First-principles data

According to r²SCAN, a neutral Pt vacancy in Y5Pt2In4 in Pbam (Pt-rich) has a ΔEf of 2.75 eV. At the r²SCAN level, the yttrium aluminum carbide Y2Al2C3 in R-3m (remark: the magnetic order is undecided) shows a net magnetization of 0.03 Bohr magnetons per atom. According to r2SCAN+U, the nickel osmium oxide Ni23OsO24 in P-3m1 has a rigidity modulus of 96 GPa and an elastic modulus of 251 GPa. According to SCAN, the zirconium molybdenum oxide ZrMoO4 in P21/c has a mean atomic volume of 11.6 Å3/atom. At the r²SCAN level, LiMgScTeO6 in R3 shows an E_form of -2.39 eV/atom. At the GGA-PBEsol level, the Mo-Tc-Pb compound Mo7Tc2Pb in Cmcm shows a theoretical density of 10.92 g cm⁻³, a formation energy ΔEcp relative to the most competing phases of 69 meV/atom and a density of states at the Fermi level of 0.61 per eV per atom. At the r²SCAN level, Fe6SnSi in P4/mmm shows a net magnetization of 1.89 Bohr magnetons per atom. According to r²SCAN, In2(CN2)3 in P6322 has a mean atomic volume of 14.0 Å3/atom.